Simulation summary

Crystal, Space group, Case, Theory, Remark, Result
Ti4C2SbP, P-6m2, "neutral P vacancy, 32-atom cell", r²SCAN, -, mean outward NN displacement Δr around the defect 0.034 angstrom; displacement d_max of the most displaced host atom 0.039 angstrom
monoclinic Al₄Pt₂W, C2/m, -, OFR2, -, density of states within about 0.4 eV of the Fermi energy 0.603 states/eV per atom
orthorhombic Fe₆B₂Si, Immm, "cobalt at the iron position (CoFe) (10-fold site), 1 of 24 replaced", SOGGA, doubtful: it includes the strain energy of another functional's geometry, energy of substitution -0.11 eV
monoclinic Nb₂Zr₃N₅ (100) surface, C2/m, 9.2 Å thick layer, HSE06, -, calculated energy gap 0.00 eV